DFT results

## Cu4Zr3S8 (P4332), no spin
r2SCAN+rVV10 results
cell volume per atom: 19.5 A^3/atom

## BaPd (Cmcm)
r2SCAN results
E$_f$: -0.58 eV/atom

## Sn$_5$AlMn$_6$Zr (#187)
r2SCAN results
magnetization M: 0.00 μB/atom

## ordered inverse spinel MnMg$_2$O$_4$
r2SCAN results
highest magnetic moment on any atom: 2.50 Bohr magnetons
μ_0M_s: 0.00 T
energy of the lowest non-ferromagnetic order relative to the ferromagnetic state: -1 meV per magnetic atom

## Zn$_2$HgSi$_3$As$_6$ (#5), (3 0 2) surface plane
r2SCAN results
E$_{surf}$: 0.70 J m⁻²

## BiLiSe$_2$ (#166)
HSE06 with spin-orbit coupling results
calculated VBM–CBM gap: 0.76 eV

## VKB$_2$O$_6$ (#36)
r2SCAN results
cell volume per atom: 13.5 A^3/atom

## InAg$_{23}$S$_8$Br$_8$ (#5), (1 0 0) surface plane
r2SCAN results
E$_{surf}$: 0.18 J m⁻²

## Sb$_8$Te$_9$ (#166)
r2SCAN+rVV10 results
surface energy γ of the lowest-energy face in its most stable termination: 0.14 J m⁻²
work function Φ for the most stable facet and termination: 4.44 eV

## In$_3$Rh$_6$SbS$_4$ (#10)
HSE06 results
calculated VBM–CBM gap: 0.12 eV

## TlSc5O8 (C2/m)
HSE06 results
calculated min. direct gap: 3.65 eV
calculated band gap with SOC: 3.05 eV

## Mo$_2$Na$_2$O$_7$ (#12)
PBEsol results
crystal density: 3.38 g/cm³
decomposition energy ΔE$_d$ (compound minus competing phases): 24 meV/atom
measured: Mo2Na2O7 (orthorhombic, Cmce): density = 3.53 g/cm³